Simulation summary

We ran r2SCAN meta-GGA on CuScSeTe (space group R3m, No. 160) (-4.5% uniaxial strain along [11-20]) and found that its theoretical bandgap energy is 0.00 eV.
We ran MACE-MPA-0 (machine-learned potential) on InYSe₂ (indium yttrium selenide) (space group C2/c, No. 15) and found that its formation energy is -1.09 eV atom⁻¹.
When K₃MgZn₂As₃O₁₂ (space group C2, No. 5) is calculated with r2SCAN meta-GGA (remark: doubtful: it includes the strain energy of another functional's geometry), the formation energy is -1.86 eV atom⁻¹.
We ran r2SCAN+D3(BJ) on HfZrVTe₆ (hafnium zirconium vanadium telluride) (space group Cm, No. 8) (spins alternating (001) planes) and found that its volume per atom is 29.1 Å³ per atom.
We ran GW (G0W0 from PBE) on C₄H₆O₂ (space group P2₁/c, No. 14) and found that its theoretical lowest direct bandgap is 8.641 eV.
When NaPb₂GaO₄ (sodium lead gallium oxide) (space group I4̄2m, No. 121) (on the lattice of NaCd2GaO4) is calculated with HSE06 hybrid DFT, the theoretical lowest direct bandgap is 2.063 eV.
When intermetallic ScV₂Ga₄ (space group I4/mmm, No. 139) is calculated with HSEsol, the volume per atom is 14.9 Å³ per atom.
When K2Li2SeTe (space group P4mm) is calculated with HSE06 hybrid DFT, the formation energy is -1.26 eV atom⁻¹.
We ran r2SCAN meta-GGA on Pd₂HfGe₂ (palladium hafnium germanide) (space group I4/mmm, No. 139) and found that its near-Fermi-level density of states (DOS, window half-width ≈ 0.2 eV) is 0.472 states/eV per atom.
We ran r2SCAN+rVV10 on intermetallic CoNi₃Sn₂ (space group P3̄m1, No. 164) and found that its near-Fermi-level density of states (DOS, window half-width ≈ 0.2 eV) is 0.670 states/eV per atom.
When intermetallic In₆GaBi (space group P4/mmm, No. 123) is calculated with LAK, the theoretical bandgap energy is 0.00 eV.
We ran DFT-LDA on V4AgAuS8 (space group Cm) (at 1.5 GPa) and found that its near-Fermi-level density of states (DOS, window half-width ≈ 0.4 eV) is 0.584 states/eV per atom.
We ran HSE06 hybrid DFT on La₂NiO₄ (lanthanum nickel oxide) (space group Cmce, No. 64) and found that its magnetic moment per atom is 0.29 μB/atom.
We ran DFT (PBEsol) on Co₆HfZr₂Si₆ (cobalt hafnium zirconium silicide) (space group C2/m, No. 12) (+1.8% shear strain between [010] and [001]) and found that its near-Fermi-level density of states (DOS, window half-width ≈ 0.4 eV) is 0.572 states/eV per atom, its E_strained − E_unstrained is 1.896 meV atom⁻¹ and its shear stress component is 2.570 GPa.
We ran DFT (PBEsol) on NaCuSe (sodium copper selenide) (space group P6₃/mmc, No. 194) and found that its second-order elastic constant C44 is 13.81 GPa and its isotropic aggregate V_P is 4.002 km s⁻¹.
We ran DFT (PBEsol) on HfZrV₆Ge₄ (hafnium zirconium vanadium germanide) (space group Amm2, No. 38) (+1.2% biaxial strain in the (001) plane) and found that its volume per atom is 15.3 Å³ per atom.